Computed values

r2SCAN+rVV10 run on amorphous SiO2 with 4.1 OH per 100 Å² of surface, (ethylcyclopentadienyl)(pyrrolyl)ruthenium adsorbed, 1.45 nm² supercell (remark: one patch of a glass that a learned potential made; the slab has a lower form) finished: shortest distance from the molecule's N to the surface's H = 1.61 Å, net Bader charge of the adsorbed molecule = 0.10 e
r2SCAN+rVV10 run on NH2/NH-terminated amorphous Si3N4 (4.3 NH2/nm², 4.3 NH/nm²), (cyclopentadienyl)tris(dimethylamido)zirconium adsorbed, 1.16 nm² supercell (remark: one patch of a glass that a learned potential made; the slab has a lower form) finished: shortest distance from the molecule's N to the surface's H = 2.10 Å, net Bader charge of the adsorbed molecule = 0.00 e